Calculated properties

| formula | symmetry | system | functional | remark | result |
|---|---|---|---|---|---|
| a-Al<sub>2</sub>O<sub>3</sub> on a-InGaZnO<sub>4</sub> | - | Ga atom (bonded to 4 O at 1.82 to 1.92 Å; 2.3 Å from the defect's centre; 1.2 Å into the amorphous InGaZnO4 from the interface) at an O vacancy with added H and F (charge +2; 0.6 Å into the amorphous InGaZnO4 from the interface) in a stack | PBEsol ΔSCF on HSE06 geometries | atoms' shifts narrowly missed their lab check; one small model of the interface; includes a wider rearrangement of the stack; an unsure alignment | Ga 2p core-level shift with respect to the mean binding energy in the interior of a-InGaZnO<sub>4</sub> without the defect 0.74 eV; gallium 2p chemical shift excluding final-state screening, referred to the average photoemission line inside the amorphous InGaZnO<sub>4</sub> film without the defect 0.66 eV; Ga 2p binding energy shift arising from final-state effects, relative to the average line inside the amorphous InGaZnO<sub>4</sub> in the absence of the defect 0.08 eV |
| α-quartz SiO2(10-10) with 7.6 vicinal silanols per nm² | - | intact adsorbed HfCl4, coverage 0.76 per nm² | r2SCAN on r2SCAN+rVV10 geometries | - | vacuum level with the adsorbate relative to that of the adsorbate-free surface 0.58 eV |
| non-crystalline Ga-Zn oxide of metal composition Ga:Zn = 1:1 | - | O atom (bonded to 1 Ga and 3 Zn; 3.13 Å from the defect) at an O vacancy (charge 0; the missing O was bonded to 1 Ga and 3 Zn; nearest metals Zn at 1.5 Å, Zn at 1.6 Å, Zn at 1.9 Å, Ga at 1.9 Å and Zn at 3.7 Å) | r2SCAN meta-GGA | not checked against measurements; a learned potential made the glass; with the core hole its sign may differ | initial-state O 1s core-level binding energy shift relative to the O average in the defect-free film 0.09 eV; initial-state contribution to the O 1s binding energy shift, referenced to the same atom with no defect present 0.03 eV |
| the aqueous cleavage of the Ge-O bond of GeF3-OSi(OH)3 (a cluster model of a silicate of Ge) by HF with H3O⁺ | - | 3 further explicit waters, etchant at 1 mol/L, its parts already together, associative path | PBE0-D3(BJ)/SMD//B3LYP-D4 | this method missed its lab check; no saddle was found, so a constrained structure stands in for it | ΔG‡(TS1) vs. separated reactants (Ge–F formation + H transfer, 25 °C) 27.2 kJ/mol |
| clean MgO(100) surface | - | N atom (bonded to 2 C and Zr) of intact adsorbed Zr(NMe2)4, surface coverage 0.71 nm⁻² | HSE06 ΔSCF on r2SCAN+rVV10 geometries | not checked against measurements | change in N 1s binding energy from that of N bonded to 2 C and Zr in tetrakis(dimethylamino)zirconium vapour -0.99 eV |
| precursor complex in the gas-phase ligand metathesis of HfH<sub>2</sub>(CH<sub>3</sub>O)<sub>2</sub> with AlH<sub>3</sub> giving HfH<sub>3</sub>(CH<sub>3</sub>O) and AlH<sub>2</sub>(CH<sub>3</sub>O) | - | spin-zero state | r2SCAN-D4//ωB97X-D3(BJ) | not checked against measurements | enthalpy relative to the separated reactants at 298 K -160.8 kJ/mol |
| OH⁻-induced splitting of Si(OSiH<sub>3</sub>)(OH)<sub>2</sub>-OSiH<sub>3</sub> (SiO<sub>2</sub> model cluster) at its Si–O bond under aqueous conditions | - | 1 further explicit water, etchant at 1 mol/L, associative path | PBE0-D3(BJ)/SMD//B3LYP-D4 | this method missed its lab check; the change with temperature is unreliable; with so few waters the barrier may be far off | base-10 logarithm of the per-bond Eyring rate in s⁻¹ at 80 °C and an etchant concentration of 1 mol L⁻¹ 4.2 |
| single Bi adatom at an A step (with a square microfacet) of Ru(0001) | - | - | transition-state theory on r2SCAN+rVV10 with PBEsol's prefactor | this method missed its lab check on barriers; the slab's magnetism may be an artefact; only a scale, as the barrier is under 3 kT | per-path rate constant for adatom hopping on the terrace at 400 °C 9.4e+10 s⁻¹ |
| amorphous In-Ga-Zn oxide (In:Ga:Zn = 4:1:1) | - | O atom (bonded to 4 In; 3.96 Å from the defect) at interstitial H (charge -1; as a hydroxyl; nearest metals In at 2.6 Å, In at 2.7 Å, In at 2.7 Å, In at 2.7 Å and In at 2.7 Å) | r2SCAN meta-GGA | not checked against measurements; a learned potential made the glass; the structure isn't a minimum in HSE06; it may ionize in a larger cell; metals trap two of the electrons, and in HSE06 such forms are almost never as stable as charge +1; without the cell's charged background, about 0.2 eV higher per unit of positive charge; with the core hole its sign may differ | initial-state O 1s core-level binding energy shift relative to the O average in the defect-free film 0.60 eV; initial-state contribution to the O 1s binding energy shift, referenced to the same atom with no defect present 0.26 eV |
| two-dimensional NbOBr<sub>2</sub> monolayer with the NbOI<sub>2</sub>-type lattice | - | +2% uniaxial strain along the halogen-bridged axis, other axis clamped, relaxed from a polar start | r2SCAN+rVV10 | this method missed its lab check | polar displacement of the metal atoms along the metal–oxygen chains 0.111 Å |
| AlAs | F-43m | recoiling Al atom, bonded to 4 As, 144-atom cell at 0 K, kicked along [-1 -0.72 0.65], 11° from pointing at a bonded neighbour, on a line that passes 0.5 Å from the As atom 2.4 Å ahead, one trajectory after a recoil of 22.6 eV | r2SCAN molecular dynamics | - | time to peak potential energy 148.1 fs; PKA displacement magnitude Δr at maximum E<sub>pot</sub> 2.59 Å; closest approach between any two aluminum atoms in the cell 2.09 Å; closest approach between any aluminum atom and any arsenic atom in the cell 1.49 Å; closest approach between any two arsenic atoms in the cell 2.11 Å |
| second transition state in the aqueous cleavage of the Hf-O bond of Hf(OH)3-OZr(OH)3 (a cluster model of doped or mixed HfO2) by HF | - | 3 further explicit waters, etchant at 1 mol/L, a path on which the metal first binds the new group; at this point: Hf-O breaks | ωB97M-V/SMD//B3LYP-D4 | - | Wiberg bond index (WBI) for the Hf-O bond to the departing group 0.08 |